compound & system & theory & remark & result \\
\hline
bare copper(111) & reaction HfCp(NMe2)3 → C11H22HfN3* + H* (by C-H scission; HfCp(NMe2)3 = (cyclopentadienyl)tris(dimethylamido)hafnium) at a full inhibitor layer of thiophene (bound by thiophene → C4H3S* + ½ H2; 4.7 per nm²), less one molecule per cell,, 1.48 nm² cell, gas at 10 Pa & transition-state theory on rev-vdW-DF2//r2SCAN+rVV10 & not checked against measurements; a product has no bond to the surface, and might desorb; with estimated vibrations & log10 of the reverse rate constant in s⁻¹ at 250 °C 11.1 \\
bare tungsten(110) & reaction Hf(MeCp)2Me2 → C14H19Hf* + H* (by C-H scission; Hf(MeCp)2Me2 = dimethylbis(methylcyclopentadienyl)hafnium) at a full inhibitor layer of butanethiol (bound by BuSH → C4H9S* + ½ H2; 6.1 per nm²), less one molecule per cell,, 1.48 nm² cell, gas at 10 Pa & transition-state theory on rev-vdW-DF2//r2SCAN+rVV10 & not checked against measurements; a product has no bond to the surface, and might desorb; the reference layer relaxed to a lower form; with estimated vibrations & log10 of the reverse rate constant in s⁻¹ at 250 °C 0.4 \\
clean NiAl(110) surface & reaction Ru(EtCp)2 → C14H17Ru* + H* (by C-H scission; Ru(EtCp)2 = bis(ethylcyclopentadienyl)ruthenium) at a full inhibitor layer of aniline (bound by aniline → C6H6N* + ½ H2; 4.3 per nm²), less one molecule per cell,, 0.92 nm² cell, gas at 10 Pa & transition-state theory on optB88-vdW//r2SCAN+rVV10 & not checked against measurements; with estimated vibrations & log10 of the reverse rate constant in s⁻¹ at 250 °C 0.7; log10 γ (γ = reaction probability per collision) at 250 °C -12.6 \\
amorphous SiO$_{2}$ with 4.1 OH/nm² & reaction O-H* + Mo(MeCp)(CO)2(NO) → O-Mo(CO)2(NO)* + MeCpH (Mo(MeCp)(CO)2(NO) = dicarbonyl(methylcyclopentadienyl)(nitrosyl)molybdenum) at a full inhibitor layer of (dimethylamino)trimethylsilane (bound by SiMe3(NMe2) + H* → SiC3H9* + C2H7N; 2.8 per nm²), less one molecule per cell,, 1.45 nm² cell, gas at 10 Pa & transition-state theory on ωB97M-V//r2SCAN+rVV10 & not checked against measurements; from a constrained structure, not a true saddle; includes a rearrangement of the surface; one patch of a glass that a learned potential made; the slab has a lower form; with estimated vibrations & log10 of the reverse rate constant in s⁻¹ at 250 °C 9.0 \\
bare Pt(111) & reaction Ru(EtCp)(dmpd) → C14H19Ru* + H* (by C-H scission; Ru(EtCp)(dmpd) = (2,4-dimethylpentadienyl)(ethylcyclopentadienyl)ruthenium), 1.07 nm² cell, gas at 10 Pa & transition-state theory on r2SCAN+rVV10 & this method missed its lab check on sticking probabilities; a higher saddle may lie on the way; crowded by its periodic images; its electronic state is in doubt & log10 of the reverse rate constant in s⁻¹ at 250 °C 5.8; log10 γ (γ = reaction probability per collision) at 250 °C 0.0 \\
bare C54-TiSi$_{2}$(001) slab & reaction Ru(EtCp)(dmpd) → Ru(EtCp)* + dmpd* (Ru(EtCp)(dmpd) = (2,4-dimethylpentadienyl)(ethylcyclopentadienyl)ruthenium), 1.57 nm² cell, gas at 10 Pa & transition-state theory on optB88-vdW//r2SCAN+rVV10 & r2SCAN+rVV10 missed its lab check on sticking probabilities; a higher saddle may lie on the way; the saddle may be that of another motion; the slab has a lower form & log10 of the reverse rate constant in s⁻¹ at 250 °C 2.8; log10 γ (γ = reaction probability per collision) at 250 °C 0.0 \\
bare ruthenium(0001) & reaction Ru(acac)3 → C15H20O6Ru* + H* (by C-H scission; Ru(acac)3 = tris(acetylacetonato)ruthenium) at a full inhibitor layer of acetic acid (bound by AcOH → C2H3O2* + ½ H2; 7.6 per nm²), 1.57 nm² cell, gas at 10 Pa & transition-state theory on optB88-vdW//r2SCAN+rVV10 & not checked against measurements; a higher saddle may lie on the way; a product has no bond to the surface, and might desorb; the inhibitors move aside, over an unknown barrier; with estimated vibrations & log10 of the reverse rate constant in s⁻¹ at 250 °C 0.0 \\
(0001)-oriented β-Si$_{3}$N$_{4}$ surface functionalized with chlorine at 6.0 atoms/nm² and NH at 6.0 groups/nm² & reaction MoF6 → MoF5(Cl)* + F* (in which the surface's Si-Cl bond parts, with what it took from the surface in brackets), 1.50 nm² cell, gas at 10 Pa & transition-state theory on r2SCAN+rVV10 & this method missed its lab check on sticking probabilities; a product has no bond to the surface, and might desorb & log10 of the reverse rate constant in s⁻¹ at 250 °C -9.6 \\